ZrCuCsSeS$_2$ [Cmcm] by r2SCAN+rVV10 → Cs 5p electron count per atom (filled states) 6.0, centroid of the occupied Cs 5p PDOS (E$_{VBM}$ = 0) -9.01 eV, Cu 3d electron count per atom (filled states) 9.7, centroid of the occupied Cu 3d PDOS (E$_{VBM}$ = 0) -2.57 eV, Zr 4d electron count per atom (filled states) 2.7, Se 4p electron count per atom (filled states) 4.8
Ir$_3$RhK$_4$Se$_8$ [R-3m] by r2SCAN → K 3p electron count per atom (filled states) 6.0, centroid of the occupied K 3p PDOS (E$_{VBM}$ = 0) -14.65 eV, Rh 4d electron count per atom (filled states) 8.0, centroid of the occupied Rh 4d PDOS (E$_{VBM}$ = 0) -2.30 eV, Ir 5d electron count per atom (filled states) 7.7, centroid of the occupied Ir 5d PDOS (E$_{VBM}$ = 0) -2.36 eV
K2SnCl4·H2O [Pnma] by r2SCAN → O 2p electron count per atom (filled states) 5.0, centroid of the occupied O 2p PDOS (E$_{VBM}$ = 0) -4.33 eV, H 1s electron count per atom (filled states) 0.4, centroid of the occupied H 1s PDOS (E$_{VBM}$ = 0) -7.31 eV, Cl 3p electron count per atom (filled states) 5.6, centroid of the occupied Cl 3p PDOS (E$_{VBM}$ = 0) -1.94 eV
BaDy2CoO5 [Pnma] by r2SCAN+U → O 2p electron count per atom (filled states) 5.1, centroid of the occupied O 2p PDOS (E$_{VBM}$ = 0) -2.44 eV
Sc$_2$O$_3$ [Pna2$_1$] by r2SCAN → Sc 3d electron count per atom (filled states) 1.2, centroid of the occupied Sc 3d PDOS (E$_{VBM}$ = 0) -2.18 eV, O 2p electron count per atom (filled states) 5.0, centroid of the occupied O 2p PDOS (E$_{VBM}$ = 0) -1.70 eV
Ga$_2$In$_2$Mg$_5$ [Cmce] by r2SCAN → In 5s electron count per atom (filled states) 1.6, centre of gravity of the occupied In 5s states with respect to the Fermi energy -5.18 eV, In 5p electron count per atom (filled states) 2.7, centre of gravity of the occupied In 5p states with respect to the Fermi energy -2.33 eV, Ga 4s electron count per atom (filled states) 1.5, centre of gravity of the occupied Ga 4s states with respect to the Fermi energy -6.43 eV
Zn$_{10}$Rh$_{18}$NiB$_8$ [P4/mbm] by r2SCAN → B 2p electron count per atom (filled states) 2.4, centre of gravity of the occupied B 2p states with respect to the Fermi energy -4.86 eV
Zn$_2$SiAs$_3$ [Imm2] by r2SCAN → Zn 3d electron count per atom (filled states) 10, centre of gravity of the occupied Zn 3d states with respect to the Fermi energy -6.94 eV, Si 3p electron count per atom (filled states) 2.4, As 4s electron count per atom (filled states) 1.7, centre of gravity of the occupied As 4s states with respect to the Fermi energy -10.79 eV, As 4p electron count per atom (filled states) 4.1